Compound & Symmetry & Case & Theory & Remark & Result \\
\hline
SrZn2Al5 & Immm & (010) surface, 14.6 Å film & HSE06 & - & DOS near E$_F$ (about ±0.2 eV) 0.315 states/eV per atom \\
Rh$_8$Al$_7$Sb & Cmmm & middle pair & r2SCAN & - & DOS near E$_F$ (about ±0.4 eV) 0.317 states/eV per atom; E$_{int}$ of the pair (< 0 for attraction) -0.615 eV \\
Zr3Ni4Ge2Si2 & C2/m & neutral H interstitial, 33-atom cell & BEEF-vdW & - & DOS near E$_F$ (about ±0.4 eV) 0.418 states/eV per atom \\
B2 CoFe & Pm$\bar{3}$m & substitutional Cu impurity at the Fe site (Cu$_{\mathrm{Fe}}$), 1 of 16 replaced & PBEsol & - & DOS near E$_F$ (about ±0.4 eV) 0.755 states/eV per atom; degree of spin polarisation around E$_F$ -57.60 %; total magnetization of the cell 68.25 μB; maximum local spin moment 2.781 μB \\
InAl2BN4 & P-42m & neutral In vacancy, 32-atom cell & DSH & - & calculated largest gap near E$_F$ 1.694 eV; calculated highest occupied to lowest unoccupied eigenvalue gap 1.694 eV; total magnetization of the cell 3 μB; maximum local spin moment 0.520 μB \\
Nb5WC2N4 & P3m1 & neutral C vacancy (next to 6 Nb), 48-atom cell & r2SCAN & - & average nearest-neighbor outward relaxation at the defect site 0.032 Å; maximum host-atom displacement 0.036 Å \\
Ni$_3$Sb$_2$As$_2$(0 1 0) & P2$_1$/c & t$_{film}$ = 12.7 Å & BLYP & - & electron work function 4.24 eV \\
HgTl(1 1 0) & Pm$\bar{3}$m & t$_{film}$ = 5.3 Å & HSE03+SOC & doubtful: it includes the strain energy of another functional's geometry & E$_{surf}$ 0.26 J m-2 \\